Calculated properties

the transition state in the aqueous cleavage of the Ge-Si bond of GeH(SiH3)2-SiH3 (a cluster model of SiGe) by HF2⁻ with NH4⁺, 3 further explicit waters, etchant at 1 mol/L, its parts already together, direct path with no adduct; at this point: Ge-F forms, Ge-Si breaks and H transfer / ωB97M-V/SMD//B3LYP-D4 / Ge-Si Wiberg bond order (bond to the leaving group): 0.15 / intrinsic atomic orbital charge on the central Ge: 0.43 e / intrinsic atomic orbital charge on the leaving Si: -0.01 e / Ge-F Wiberg bond order (forming bond): 0.46
the third transition state in the aqueous oxidation of the Ge-Si bond of Ge(SiH3)(OH)2-SiH3 (a cluster model of SiGe) by HO2⁻, 2 further explicit waters, etchant at 1 mol/L, multistep oxidation; at this point: Ge-O forms and O-O breaks / ωB97M-V/SMD//B3LYP-D4 / Ge-Si Wiberg bond order (bond to the leaving group): 0.37 / intrinsic atomic orbital charge on the central Ge: 0.60 e / intrinsic atomic orbital charge on the leaving Si: 0.84 e / Ge-O Wiberg bond order (forming bond): 0.15
the second transition state in the aqueous oxidation of the Ge-Si bond of Ge(SiH3)2(OH)-SiH3 (a cluster model of SiGe) by H2O2 with HCl, 3 further explicit waters, etchant at 1 mol/L, its parts already together, multistep oxidation; at this point: Ge-Si breaks / ωB97M-V/SMD//B3LYP-D4 / Ge-Si Wiberg bond order (bond to the leaving group): 0.60 / intrinsic atomic orbital charge on the central Ge: 0.08 e / intrinsic atomic orbital charge on the leaving Si: 0.78 e
aqueous-phase first transition state for Ge-Si bond cleavage of GeH(SiH₃)₂-SiH₃, a SiGe cluster model, by OH⁻ in the presence of N(CH₃)₄⁺, 3 further explicit waters, etchant at 1 mol/L, its parts already together, direct path with no adduct; at this point: Ge-O forms, Ge-Si breaks and H transfer / ωB97M-V/SMD//B3LYP-D4 / Ge-Si Wiberg bond order (bond to the leaving group): 0.40 / intrinsic atomic orbital charge on the central Ge: 0.35 e / intrinsic atomic orbital charge on the leaving Si: -0.14 e / Ge-O Wiberg bond order (forming bond): 0.50